Simulation summary

Calculations on the (110) surface of Ag2CuAl (P4mm) (thickness t = 4.3 Å) with HSE06 yield a density of states within about 0.2 eV of the Fermi level of 0.447 states/eV per atom.

With r²SCAN, we obtain for InGa2N2As (Imm2) a density of states within about 0.2 eV of the Fermi level of 0.102 states/eV per atom.